Q: What does DFT-r2SCAN give for tungsten titanium oxide (WTi3O8) (No. 21)?
A: The largest local spin magnetic moment μ_spin is 0.618 μ_B.

Task: estimate the DFT-r2SCAN result for Sn2SiGeSe8 (P-1).
Answer: DOS within ~0.4 eV of EF 0.208 states/eV per atom

Q: What does PET-OMat-S (machine-learned potential) give for Ag4Ga4S6TeSe (P1)?
A: The bulk modulus K is 54 GPa.

Task: estimate the HSEsol result for SnSb2Te4 (No. 166) (remark: doubtful: the step to a band edge, which was taken from another method's bands, may not hold here).
Answer: calculated smallest direct gap 0.216 eV

Q: What does MACE-MPA-0 (machine-learned potential) give for strontium zirconium oxide (SrZrO2) (No. 160)?
A: The GH is 31.58 GPa, the VRH Young's modulus is 85.48 GPa, the elastic constant C11 is 155.5 GPa, the elastic constant C12 is 97.95 GPa, the elastic constant C13 is 44.74 GPa and the elastic constant C33 is 188.7 GPa.

Task: estimate the DFT-r2SCAN result for ordered Na0.25Li0.75H (No. 221).
Answer: volume 9.7 A^3/atom

Q: What does DFT-r2SCAN give for a (001) film of SiO2 (about 9 Å thick, with S for the outermost O)?
A: The calculated Eg is 3.41 eV.

Task: estimate the MACE-MPA-0 (machine-learned potential) result for Ca2HfSnO6 (I4/m).
Answer: volume 13.1 A^3/atom